Computed values

formula; space group; functional; atomic volume [Å3/atom]
orthorhombic Al4PAs3; Amm2; SevenNet-l3i5 (machine-learned potential); 22.7